First-principles data

Task: estimate the GW (G0W0@PBE) result for AuC2N3 (Cmcm) (-1.2% biaxial strain in the (001) plane).
Answer: computed energy gap 3.80 eV

Task: estimate the PBE0 result for AlBNP (Pmc2_1).
Answer: computed energy gap 2.34 eV

Task: estimate the WC result for Pt2Zn4AlSi (P-6m2).
Answer: computed energy gap 0.00 eV

Q: What does vdW-DF2 give for Sc2CF2 (R-3m)?
A: The computed energy gap is 1.03 eV.

Q: What does WC give for MoN2 (molybdenum dinitride) (P6_3/mmc) (under 5 GPa pressure)?
A: The computed energy gap is 1.07 eV.

Q: What does LDA (VWN) give for TiTa2W3 (P4/mmm)?
A: The computed energy gap is 0.00 eV.

Q: What does SG4 give for β-TiCu3?
A: The computed energy gap is 0.00 eV.

Q: What does DFT-HSE06 give for Zr4SeS3 (I4mm)?
A: The computed energy gap is 0.00 eV.

Q: What does DFT-PBEsol give for CrTiSiC3 (P3m1) (constrained to the WTiSiC3 lattice)?
A: The computed energy gap is 0.00 eV.

Q: What does DFT (LDA) give for MgO (Fm-3m) (+1% uniaxial strain along [111])?
A: The computed energy gap is 4.67 eV.
Experimentally, unstrained MgO (Fm-3m) has a band gap of 7.83 eV.

Q: What does DD-r²SCANH give for KAlSe2 (I4/mcm)?
A: The computed energy gap is 4.76 eV.

Task: estimate the DD-RSH-CAM result for Cu4Zn2Si2Se5S3 (P1).
Answer: computed energy gap 2.64 eV

Q: What does HISS give for Hf2SnS4TeSe (Cm)?
A: The computed energy gap is 0.00 eV.

Q: What does DFT-HSE06 give for WMo2AlC2 (P6_3/mmc)?
A: The computed energy gap is 0.00 eV.

Q: What does DFT-PBEsol give for rutile hafnia (P4_2/mnm) ((001)-plane biaxial strain: -2%)?
A: The computed energy gap is 4.03 eV.
As measured, unstrained HfO2 (monoclinic, P21/c) has a band gap of 5.7 eV.

Task: estimate the DFT-HSE06 result for Ba2SrCa3Mg6 (C2/m).
Answer: computed energy gap 0.00 eV